Hg2S3SeTa2 (space group Pc, #7), wavelength: 1016, thickness: 10 by r²SCAN+rVV10 → reflectance difference between polarizations at 1016 nm 73 points